Simulation summary

The recoil ejection of ZrCl from the surface of initially bare monoclinic ZrO2(-111), then modified (O replaced by 2 Cl: 3.0 per nm²) (kick along the outward normal to the group ZrCl as a whole with ligands that it shared with its neighbours, which has 4 Zr-O, 1 Zr-Cl and 1 Cl-Zr bonds to the surface and whose Zr lies 2.35 Å below the highest atom, 1.33 nm² cell at 0 K) was studied in r2SCAN, where its mean length of its Zr–O bonds with the surface prior to the kick equals 2.05 Å, its Zr–Cl bond length to the surface before the recoil equals 2.77 Å, its Cl–Zr bond length to the surface before the recoil equals 2.65 Å, its r(Zr–Cl) within the group, before the kick equals 2.56 Å, its Σq_Bader of the group before the kick equals 1.89 e and its atoms-in-molecules (AIM) charge on the kicked Zr before the impulse equals 2.56 e.